We ran rev-vdW-DF2//r2SCAN+rVV10 on the etch step (*Si)SiF3 + HF(g) → *SiH + SiF4(g) (HF breaking the last Si-Si back bond; once the site has reacted with 2 F2) on F-terminated Si(110) (one F per surface Si atom) (lateral cell size: 1.25 nm²) (remark: r2SCAN+rVV10 missed its lab check on barriers; a higher saddle may lie on the way; a lower path may exist) and found that its reaction barrier measured from the adsorbed initial state is 1.79 eV, its relative TS energy (separated reactants = 0) is 1.58 eV and its overall energy barrier (largest increase from any state to a subsequent one, including desorption) is 1.79 eV. We ran HSE06-D3(BJ)//r2SCAN+rVV10 on the reaction C5H9O2* + H* → tBuCOOH at a full inhibitor layer of pivalic acid (bound by tBuCOOH + OH* → C5H9O2* + H2O; 2.8 per nm²) on amorphous SiO2 with 4.1 OH per nm² (1.45 nm² cell) (remark: r2SCAN+rVV10 missed its lab check on layers' densities and losses; an approximate top, which may be no true saddle; an unconfirmed saddle; one patch of a glass that a learned potential made; the saddle covers only part of the step; the slab has a lower form) and found that its activation energy (E_act) is 1.23 eV.